First-principles data

We ran SevenNet-l3i5 (machine-learned potential) on Sc3Tl (Pm-3m) and found that its heat of formation is -0.22 eV per atom.

When Zn₆SSe₄Te (P3m1, No. 156) is calculated with AM05 (remark: doubtful: it includes the strain energy of another functional's geometry), the heat of formation is -0.61 eV per atom.

When alpha-PbF2 (Pnma) is calculated with DFT-PBEsol, the heat of formation is -2.31 eV per atom. Measurements on it find a formation enthalpy of -677 kJ/mol (orthorhombic).

When IrNiCuAl (P4mm, No. 99) is calculated with DFT-PBEsol, the heat of formation is -0.19 eV per atom.

We ran MACE-MPA-0 (machine-learned potential) on W₃Zr₂N₅ (R3̄m, No. 166) and found that its heat of formation is -0.67 eV per atom.

When CrMn₂Sn (Fm3̄m, No. 225) is calculated with PET-OMat-S (machine-learned potential), the heat of formation is 0.19 eV per atom.

We ran PET-OMat-S (machine-learned potential) on Fe₃CoPt₄Ni₄ (Pmm2, No. 25) and found that its heat of formation is -0.16 eV per atom.

We ran DFT-PBE on Na₃Bi₂PS₆ (P3̄m1, No. 164) and found that its heat of formation is -0.60 eV per atom.

When HfTaSi₄ (F222, No. 22) is calculated with PBE+SOC (remark: doubtful: it includes the strain energy of another functional's geometry), the heat of formation is -0.47 eV per atom.

We ran DFT-PBE on cubic barium titanate and found that its heat of formation is -3.06 eV per atom. Experiment gives BaTiO3 (P4mm) a formation enthalpy of -1659.8 kJ/mol (298 K).

We ran DFT-PBE on Sr2ZrTiO6 (P4/mmm) (remark: doubtful: it includes the strain energy of another functional's geometry) and found that its heat of formation is -3.18 eV per atom.

We ran DFT-PBEsol on Cd3Mg3SeTe5 (Cm) and found that its heat of formation is -0.65 eV per atom.

We ran DFT-PBEsol on a two-dimensional (2D) nanosheet of NbTeSe and found that its heat of formation is -0.62 eV per atom.

When TaNbCN (Pmm2, No. 25) is calculated with DFT (r2SCAN), the heat of formation is -0.83 eV per atom.

We ran DFT-PBE on Ho₃Mn₂Te₃Se₄ (P6₃, No. 173) and found that its heat of formation is -1.35 eV per atom.

When digallium pentatelluride (Ga₂Te₅) (I4/m, No. 87) is calculated with DFT (r2SCAN), the heat of formation is -0.30 eV per atom.